Simulation summary

Q: What does GFN1-xTB (tight binding) give for monoclinic CGe3Si6 (Cm, no. 8)?
A: The calculated band-gap energy is 0.25 eV.

Task: estimate the DFT (PBEsol) result for orthorhombic strontium magnesium selenide Sr2MgSe3 (Immm, no. 71) (in the unit cell of Ca2MgSe3).
Answer: calculated minimum direct band gap 2.329 eV

Task: estimate the optB86b-vdW result for AgCu4Sn (F-43m).
Answer: density of states N(E) averaged over approximately E_F ± 0.2 eV 0.395 states/eV per atom

Task: estimate the OFR2 result for monoclinic Pb2S3SeZn2 (Pm, no. 6).
Answer: direction-averaged hole mass m_h (harmonic mean) 0.777 m0

Task: estimate the r2SCAN meta-GGA result for RaPdO3 (P63mc).
Answer: ε(0) 15.4

Task: estimate the DFT-LDA result for monoclinic hafnium vanadium germanide HfVGe4 (C2/m, no. 12).
Answer: ΔH_f -0.25 eV atom⁻¹

Task: estimate the r2SCAN meta-GGA result for Ta2CN (Cmc21).
Answer: calculated density 14.51 g/cm3, mean distance to the closest neighbouring atom 2.233 Å, cell length a 5.733 Å, cell parameter along the b axis 5.978 Å, cell length c 5.180 Å and average distance from the Ta site to its 6 nearest neighbors 2.244 Å

Task: estimate the r2SCAN meta-GGA result for tetragonal CHf4N (I-4m2, no. 119).
Answer: ρλ along the c-axis 16.66 10⁻¹⁶ Ω m²